Simulation summary

Compound & Symmetry & System & measured & Theory & Result \\
\hline
ordered Si$_{2.25}$Ge$_{0.75}$N$_4$ & P1 & - & - & revPBE+D3(BJ) & computed widest band gap in the vicinity of the Fermi level 4.005 eV; computed electronic gap between occupied and empty levels 4.005 eV \\
ordered Ga$_{0.5}$Al$_{0.5}$ & C2/m & - & - & PBEsol & N(E) within ~0.2 eV of E$_F$ 0.387 states/eV per atom; Fermi-surface average of v$_F$ 12.93 10⁵ m/s \\
trigonal K$_3$NaCr$_2$O$_8$ & - & neutral Cr vacancy (VCr), 28-atom cell & - & PBE+U & total spin magnetic moment of the cell 6 Bohr magnetons; largest atomic spin magnetic moment 1.354 Bohr magnetons \\
Ba$_2$PtAuAs$_2$ & P$\bar{6}$m2 & - & - & SevenNet-0 (machine-learned potential) & volume 27 Å³/atom \\
(001) RhCu$_2$ surface & I4/mmm & 16.4 Å film & - & PBE & N(E) within ~0.2 eV of E$_F$ 1.133 states/eV per atom \\
ordered Hf$_{0.5}$Zr$_{0.5}$O$_2$ & Pban & Y replacing Zr (YZr), 1 in 4 & - & PBEsol & total spin magnetic moment of the cell 0.972 Bohr magnetons; largest atomic spin magnetic moment 0.082 Bohr magnetons \\
YSc2In2N5 & R-3m & Pb substituting for In, 1 in 6 & - & PBE & length of lattice vector a 3.347 Å; length of lattice vector c 40.20 Å; average nearest-neighbor distance at the 6-coordinate dopant site 2.471 Å; relative change in volume per atom 1.906 % \\
(010) ordered Ga$_{0.4}$Al$_{0.6}$ surface & C2/m & 10.3 Å film & - & r2SCAN & work function Φ 4.1 eV \\
Cd$_2$Zn$_3$S$_3$Se$_2$ & R3m & - & - & MACE-MPA-0+D3(BJ) (machine-learned potential) & lowest ω$_{opt}$(Γ) (< 0 if imaginary) 26.88 cm-1 \\
(001) rock-salt yttrium bismuthide surface & - & 12.7 Å film & - & PBEsol & work function Φ 4.1 eV \\
GaAl$_5$N$_6$ & P31m & - & - & PET-OMAD-S (machine-learned potential) & formation energy per atom -1.3 eV atom⁻¹ \\
(111) silicon surface & - & 6.3 Å film, hydrogen-capped & bulk Si (Fd-3m): band gap 1.1 eV (bulk) & HSE06@PBE & computed energy band gap 2.0 eV \\